Crystal	Space group	Case	Functional	Result
Ga2InN3	No. 186	-1.5% isotropic strain within the (0001) plane	PET-MAD-S 1.6 (machine-learned potential)	elastic strain energy 6.532 meV/atom; mean in-plane stress σ_∥ (positive = tensile) -5.580 GPa
SrPbTi2O6	P4/mmm	-1% biaxial strain in the (001) plane	r2SCAN	elastic strain energy 2.865 meV/atom; mean in-plane stress σ_∥ (positive = tensile) -3.886 GPa
RbAlSiO4	P63	-1.5% uniaxial strain along [11-20]	PET-OMAD-S+D3(BJ) (machine-learned potential)	elastic strain energy 0.901 meV/atom; uniaxial stress σ (positive in tension) -1.317 GPa
Bi3SbSe3Te3	No. 8	+1% isotropic strain within the (001) plane	MACE-MPA-0 (machine-learned potential)	elastic strain energy 0.656 meV/atom; mean in-plane stress σ_∥ (positive = tensile) 0.307 GPa